DFT results

formula & case & theory & remark & electric quadrupole interaction constant C_Q(⁶⁷Zn) [MHz] & EFG asymmetry parameter η \\
\hline
amorphous InGaZnO4 & Zn atom (neighbours O at 1.92, 2.03 and 2.18 Å; H at 1.67 Å; nearest metal Zn at 3.07 Å; 1.67 Å from the defect) at interstitial H (charge -1; as H on metal; nearest metals Zn at 1.7 Å, Zn at 1.7 Å, In at 2.6 Å, Ga at 3.3 Å and Zn at 3.3 Å) & DFT (r2SCAN) & such values missed their lab check; a learned potential made the glass; usually not the lowest form at this charge; the sign means little, as η is near 1 & 16.1 & 0.99 \\